Formula  Symmetry  Method  Chain–chain binding energy E_bind [meV/Å]  Energy of the isolated chain relative to the most stable bulk phase [meV/Å]
MoBr₂Cl₂  P2/c  r2SCAN+D4  130  140